{"compound": "Pt5Al (100)", "space_group": "C2/m", "system": "slab thickness = 22.9 Å", "method": "BEEF-vdW", "work function [eV]": 5.5}
{"compound": "cubic Rb3Bi (110)", "space_group": "Fm-3m", "system": "slab thickness = 15.8 Å", "method": "AM05", "remark": "doubtful", "work function [eV]": 1.6}
{"compound": "CsCl-type iron monosilicide (110)", "system": "slab thickness = 5.8 Å", "method": "r2SCAN+rVV10", "work function [eV]": 5.0}
{"compound": "YSc2CuAl3Ge2 (010)", "space_group": "Amm2", "system": "slab thickness = 11.8 Å", "method": "v2-sregTM", "work function [eV]": 3.5}
{"compound": "CaRhBi", "space_group": "Pnma", "system": "(010) surface, 4.7 Å film", "method": "rev-vdW-DF2", "work function [eV]": 3.3}
{"compound": "VW2Si6 (010)", "space_group": "Immm", "system": "slab thickness = 15.6 Å", "method": "r2SCAN+rVV10", "work function [eV]": 4.5}
{"compound": "Ta2Co3Si (10-10)", "space_group": "P6_3/mmc", "system": "slab thickness = 12.5 Å", "method": "r2SCAN meta-GGA", "work function [eV]": 4.5}
{"compound": "RhAuGa3 (110)", "space_group": "C2/m", "system": "slab thickness = 4.4 Å", "method": "optB88-vdW", "work function [eV]": 4.7}